CCHCHCCHC adsorbed on the Ru(0001) surface
functional: rev-vdW-DF2
d(C_ads–Ru_surf), shortest: 2.00 Å
maximum C-C bond length within the adsorbate: 1.47 Å
d_max(C-H) within the adsorbate: 1.10 Å

ScAl (space group Pm-3m), vacancies created by randomly removing Sc atoms, 12% of Sc sites, equivalent to 6.1 per 100 total lattice sites, no thermal vibrations, isotropic average
functional: LDA + Kubo-Greenwood on PBEsol geometries
remark: not checked against measurements
ρ0: 104 μΩ-cm
ratio of residual resistivity ρ0 to defect content: 17 μΩ cm per % of sites

single Se atom on a pristine freestanding hexagonal SiO2 bilayer
functional: rev-vdW-DF2 on r2SCAN+rVV10 geometries
remark: r2SCAN+rVV10 missed the one such barrier measured; the atom probably desorbs more easily than it passes; partly strain, at r2SCAN+rVV10's lattice constant
barrier to cross the sheet from the site where it first adsorbs: 0.95 eV

elementary step *SiCl2I → *SiCl2 + *I on the Si/Ti-terminated (131) facet of TiSi2 (C54 structure, a < b < c)
functional: optB88-vdW//rev-vdW-DF2
remark: not checked against measurements
energy of reaction with all species adsorbed separately: -0.95 eV